DFT results

formula, system, functional, remark, lower limit of the ALD temperature window (scanned from 50 to 400 °C) [°C]
thermal ALD cycle [RhCl(CO)₂]2/purge/HI/purge/H₂/purge for Rh growth on Rh(111), "doses: 10 Pa for 2 s then 100 Pa for 10 s then 100 Pa for 10 s, with 5 s purges", a mean-field microkinetic model on optB88-vdW//rev-vdW-DF2 (worse than guessing on published processes), "this model missed its lab check; the model has no sink for the precursor's carbon, so any that stays limits growth", 100
Ru growth on Ru(0001) by thermal ALD with sequential pulses of Ru(DMPD)(EtCp) (DER) and N₂O, "doses: 10 Pa for 2 s then 100 Pa for 10 s, with 5 s purges, dmpd: 2,4-dimethylpentadienyl", a mean-field microkinetic model on rev-vdW-DF2 (worse than guessing on published processes), "this model missed its lab check; the model has no sink for the precursor's carbon, so any that stays limits growth; rests on which adsorbates are assumed to crowd each other; the precursor may go on decomposing, so the real window may end far lower; the film may be impure", 325
thermal ALD cycle IrF₆ / purge / SiH₄ / purge for Ir on Ir(111), "doses: 10 Pa for 2 s then 100 Pa for 10 s, with 5 s purges", a mean-field microkinetic model on RPBE//rev-vdW-DF2 (worse than guessing on published processes), this model missed its lab check; some by-products' volatility is assumed, 325
thermal ALD cycle Mo(C₆H₆)₂ / purge / O₂ / purge for Mo on Mo(321), "doses: 10 Pa for 2 s then 100 Pa for 10 s, with 5 s purges", a mean-field microkinetic model on rev-vdW-DF2 (worse than guessing on published processes), "this model missed its lab check; every site acts as a step edge in the model; the precursor already loosens a ligand as it lands; the model has no sink for the precursor's carbon, so any that stays limits growth; saturation is unsure, as dense layers rebuild the surface; rests on which adsorbates are assumed to crowd each other; the precursor may go on decomposing, so the real window may end far lower; the film may be impure; near this end, the lack of growth may be false, as a ligand can't leave in the model", 350